{"compound": "YTe3", "space_group": "P21/m", "method": "PBE", "average volume per atom [Å^3/atom]": 35}
{"compound": "cubic TiNbOs2", "space_group": "Fm-3m", "method": "PBE", "average volume per atom [Å^3/atom]": 16}
{"compound": "tetragonal CaMgPH", "space_group": "P4/nmm", "method": "PBE", "average volume per atom [Å^3/atom]": 18}
{"compound": "ZnBeS2", "space_group": "Pna21", "method": "PBE", "average volume per atom [Å^3/atom]": 17}
{"compound": "cubic V3Ni", "space_group": "Pm-3n", "method": "r2SCAN", "average volume per atom [Å^3/atom]": 12}
{"compound": "Ca2Zn3Al", "space_group": "R-3m", "method": "PBE", "average volume per atom [Å^3/atom]": 20}
{"compound": "orthorhombic LaTaON2 (lanthanum tantalum oxynitride)", "space_group": "Imma", "method": "PBE", "average volume per atom [Å^3/atom]": 13}
{"compound": "orthorhombic Na3AlH4I2", "space_group": "Cmcm", "method": "PBE", "average volume per atom [Å^3/atom]": 28}